Ag2HgGeTe2S2 (C2), interstitial Ag
functional: the study of a defect (r2SCAN+rVV10, against HSE06's band edges)
defect formation energy E_f (EF at midgap, most favorable chemical potentials): 0.56 eV
midgap interstitial formation energy E_form relative to the elemental phase: 0.56 eV

wurtz-stannite Ag2CdGeS4
functional: a search for surface states (r2SCAN)
remark: may differ on a face or cut of like energy
calculated extension of empty surface states into the gap from the conduction band edge: 0.00 eV
calculated extent of occupied surface states into the band gap: 0.01 eV
calculated total in-gap energy width of surface states: 0.01 eV